Calculated properties

Crystal	Space group	System	Theory	Result
cadmium silicon phosphide (CdSiP2)	I-42d, No. 122	uniaxially strained by +1.5% along [100]	BLYP	energy difference ΔE with respect to the unstrained lattice 0.669 meV per atom; uniaxial stress σ (positive in tension) 1.123 GPa
Ir6Hf3InMg2	Immm, No. 71	-	GGA-PBEsol	aggregate compressional wave velocity VP 4.580 km s⁻¹; vt (polycrystal) 2.432 km s⁻¹; Debye temperature derived from elastic moduli 320.3 K